DFT results

compound	symmetry	case	experimental value	functional	result
BaRhZn	No. 187	-	-	DFT-r2SCAN	states at the Fermi level 0.35 per eV per atom
Y3Ir2PtIn2Sn	Amm2	-	-	DFT-r2SCAN	reflectance (450 nm) 51 %; reflectance (550 nm) 47 %; reflectance (633 nm) 45 %; reflectance (650 nm) 47 %
GdCu$_4$Au	No. 216	155Gd Mössbauer spectrum	-	DFT-r2SCAN	isomer shift against a source in SmPd3 (Gd) 0.28 mm/s; quadrupole coupling (Gd) 0.00 mm/s
CsKHg$_2$Sb$_2$	No. 164	-	-	r2SCAN+rVV10	states at the Fermi level 0.029 per eV per atom
CaY$_2$F$_8$	No. 12	-	-	r2SCAN+SOC	r2SCAN gap with the coupling 7.84 eV
Mg2Rh3Al	Cmmm	-	-	DFT-r2SCAN	reflectance (450 nm) 50 %; reflectance (550 nm) 54 %; reflectance (633 nm) 54 %; reflectance (650 nm) 54 %
ScMgPd$_2$Al$_4$	No. 38	-	-	DFT-r2SCAN	width of hyperbolic range 0.00 eV; mean interband ε2 from 800 to 2500 nm 40
t-Te	-	-	band gap = 0.32 eV (300 K, direct)	DFT-HSE06	calculated band gap 0.6 eV
Li$_5$NpO$_6$	No. 12	-	-	DFT-HSE06	calculated least direct gap 2.97 eV; calculated band gap with spin-orbit coupling 2.74 eV; calculated least direct gap with spin-orbit coupling 2.75 eV
K$_2$BaPb$_3$O$_8$	No. 160	-	-	r2SCAN shifted to the HSE06 gap	refractive index at long wavelengths 2.01; electronic permittivity 4.03; refractive index at 589 nm 2.13; birefringence at long wavelengths 0.122; birefringence at 589 nm 0.164; onset of direct absorption at 1 per μm 2.41 eV
gadolinium orthoferrite perovskite	-	-	density = 7.531 g/cm³ (single crystal, X-ray density, X-ray diffraction)	r2SCAN+U	energy above hull 0.0 meV/atom; density 7.51 g/cm³
CaAgGe$_2$	No. 62	-	-	DFT-r2SCAN	reflectance (450 nm) 46 %; reflectance (550 nm) 43 %; reflectance (633 nm) 44 %; reflectance (650 nm) 44 %
LaZn$_3$Al	No. 67	-	-	DFT-r2SCAN	volume 20 Å³ per atom
CuCoPtS$_4$	No. 74	-	-	DFT-r2SCAN	gap slope with pressure 2.4 meV/GPa; calculated gap slope with log volume -0.29 eV; calculated least direct gap slope with log volume -1.19 eV; hydrostatic bulk modulus 119 GPa
Bi2PtIrO8	P2/m	193Ir Mössbauer spectrum	-	DFT-r2SCAN	isomer shift against Ir metal (Ir) 0.00 mm/s
ordered Rb0.5K1.5CdPb	Pm, monoclinic	-	-	DFT-r2SCAN	formation energy -0.3 eV per atom